First-principles data

Q: What does one-shot HSE06 on r2SCAN+rVV10 orbitals and geometries give for a freestanding ZrO2 membrane with (010) faces and 6 cation layers, derived from the monoclinic P21/c polymorph (O → NH substitution, 1 per 27 Å² on each side) (remark: this method missed its lab check; sensitive to the arrangement of H; the k-mesh can miss a band edge)?
A: The IP (bulk VBM, average of both sides) is 7.72 eV.

Task: estimate the CCSD(T)//ωB97X-D3(BJ) result for the gas-phase dissociative electron attachment e⁻ + MoCl2(NMe2) → MoCl2 + NMe2⁻ (remark: not checked against measurements).
Answer: reaction threshold energy from thermochemistry at 0 K 3.00 eV

Q: What does ωB97M-V/C-PCM//B3LYP-D4 give for the aq. reaction forming Ge(OH)3(NH2) plus GeF(OH)3 from HF plus Ge(OH)3(NHGe(OH)3) (1 M in pure H2O, no dissociation, no explicit solvent waters) (remark: checked against only a few measurements)?
A: The ΔG of reaction (25 °C) is -42.0 kJ mol⁻¹.

Task: estimate the HSE06 on r2SCAN geometries result for a Zn atom (bonded to 4 O; 2.85 Å from the defect) at an O vacancy holding one H (charge +1; as H on metal; the missing O was bonded to 2 Ga and 1 Zn; nearest metals Ga at 2.0 Å, Ga at 2.0 Å, Zn at 2.9 Å, Ga at 3.2 Å and Ga at 3.3 Å) in amorphous phase of In-Ga-Zn-O with 1:3:2 cation stoichiometry (remark: such values missed their lab check; a learned potential made the glass).
Answer: C_Q (e²qQ/h) of ⁶⁷Zn 37.1 MHz